Computed values

1. TiMo2Al2 intermetallic [P4/mbm]: r2SCAN mean density of states in a window of roughly ±0.4 eV centred on E_F 0.363 states/eV per atom
2. HfZrTi2N4 [P4/mmm], Mo substituting for Ti, 1 in 8: vdW-DF-C09 mean density of states in a window of roughly ±0.4 eV centred on E_F 0.447 states/eV per atom
3. Ta2Co intermetallic [I4/mcm]: LDA mean density of states in a window of roughly ±0.4 eV centred on E_F 0.932 states/eV per atom
4. Y4Ga3Al intermetallic [Pmm2], neutral vacancy on the Y sublattice (next to 2 Al and 5 Ga), 32 atoms/cell: PBEsol (remark: doubtful: the average over energy may be far from the value at the Fermi level itself, and can even change the other way) mean density of states in a window of roughly ±0.4 eV centred on E_F 0.898 states/eV per atom
5. LaMo11Ir4 intermetallic [Immm], close dopant pair: MS1 (remark: doubtful: the cell's symmetry or starting geometry may have kept it from a lower structure) mean density of states in a window of roughly ±0.4 eV centred on E_F 1.102 states/eV per atom
6. TiMnCo4 intermetallic [F-43m], Ru substitutional on Co, on 1 of 16 sublattice sites: PBEsol mean density of states in a window of roughly ±0.4 eV centred on E_F 1.198 states/eV per atom, spin polarization around the Fermi energy -34.71 %, total magnetic moment per cell 29.97 μB, largest atomic spin magnetic moment 3.393 μB
7. scandium indium sulfide (Sc3InS) [Pm-3m], neutral vacancy on the Sc sublattice, 40 atoms/cell: r2SCAN mean density of states in a window of roughly ±0.4 eV centred on E_F 0.566 states/eV per atom
8. Nb4ZnSnC2 [P-6m2]: r2SCAN+D3(BJ)-ATM mean density of states in a window of roughly ±0.4 eV centred on E_F 0.478 states/eV per atom